First-principles data

* bare tungsten(110), reaction Hf(NMe2)4 → C8H23HfN4* + H* (by C-H scission; Hf(NMe2)4 = tetrakis(dimethylamido)hafnium) at a full inhibitor layer of tris(dimethylamino)(methyl)silane (bound by SiMe(NMe2)3 → SiC5H15N2* + C2H6N*; 1.3 per nm²), lateral cell area 1.48 nm², under 10 Pa of gas: transition-state theory on rev-vdW-DF2//r2SCAN+rVV10 (remark: not checked against measurements; a product has no bond to the surface, and might desorb; an unconfirmed saddle; assumes that the H is carried off; the inhibitors move aside, over an unknown barrier; with estimated vibrations) log10 of the net rate per site in s⁻¹ at 150 °C, ignoring competing reactions -18.1, log10 of the net rate per site in s⁻¹ at 250 °C, ignoring competing reactions -16.0, log10 of the net rate per site in s⁻¹ at 350 °C, ignoring competing reactions -14.5
* bare copper(100), reaction Ru(tmm)(CO)3 → Ru(tmm)(CO)2* + CO* (Ru(tmm)(CO)3 = tricarbonyl(trimethylenemethane)ruthenium) at a full inhibitor layer of aniline (bound by aniline → C6H6N* + ½ H2; 3.9 per nm²), lateral cell area 1.01 nm², under 10 Pa of gas: transition-state theory on optB88-vdW//r2SCAN+rVV10 (remark: not checked against measurements; a surface atom is drawn up, over an unknown barrier; from a constrained structure, not a true saddle; the product can fall back, so it assumes a further step that takes 1 s; with estimated vibrations) log10 of the net rate per site in s⁻¹ at 150 °C, ignoring competing reactions -31.5, log10 of the net rate per site in s⁻¹ at 250 °C, ignoring competing reactions -27.9, log10 of the net rate per site in s⁻¹ at 350 °C, ignoring competing reactions -25.5